Computed values

Crystal; Case; Method; Remark; Frenkel–Kontorova soliton width for a shear wall [nm]
R-type (parallel) bilayer GaSe sliding from the AbbA BccB state to the AbbA CaaC state; biaxially strained by +4%, stacking written from the bottom layer up, anion sites capitalized; r²SCAN+rVV10; this method missed its lab check; 3.85
bilayer of SnSSe (S-Sn-Se from the bottom) on SnSSe (Se-Sn-S from the bottom) sliding from AcB CaB to AcB AbC stacking; site order: bottom to top, uppercase = anion; optB86b-vdW; "the same calculation in r2SCAN+rVV10 missed its lab check; sensitive to the choice of valence shells"; 3.20
a parallel bilayer of MoSi2N4 sliding from AbBcBbA BcCaCcB to AbBcBbA CaAbAaC stacking; at +2% biaxial strain, sites lettered from the bottom, anions in capitals; rev-vdW-DF2; the same calculation in r2SCAN+rVV10 missed its lab check; 6.77
an antiparallel bilayer of CdI2-type CaCl2 sliding from AbC AcB to AbC BaC stacking; sites lettered from the bottom, anions in capitals; optB86b-vdW; the same calculation in r2SCAN+rVV10 missed its lab check; 2.80
α-In2Se3-type In2S3 bilayer with the fourfold sides facing outward, sliding AbBcA BaCcB → AbBcA CbAaC; biaxially strained by -2%, stacking written from the bottom layer up, anion sites capitalized; LDA; "the same calculation in r2SCAN+rVV10 missed its lab check; a layer's own planes slip at some shifts, so it may keep its form only by symmetry"; 3.49
AbbA BccB → AbbA CaaC sliding transition in GaSe-type Ga2SSe bilayers with Se faces at the interface (S-Ga-Ga-Se below, Se-Ga-Ga-S above); site order: bottom to top, uppercase = anion; optB86b-vdW; "the same calculation in r2SCAN+rVV10 missed its lab check; sensitive to the choice of valence shells"; 4.41
antiparallel CdI2-type bilayer of CaBr2 shearing from AbC AcB into AbC BaC stacking; site order: bottom to top, uppercase = anion; LDA; the same calculation in r2SCAN+rVV10 missed its lab check; 2.87
two WSSe layers sliding from AbA BcB to AbA CaC stacking, the top one S-W-Se and the bottom one Se-W-S from below; biaxially strained by +4%, stacking written from the bottom layer up, anion sites capitalized; rev-vdW-DF2; "the same calculation in r2SCAN+rVV10 missed its lab check; sensitive to the choice of valence shells"; 3.51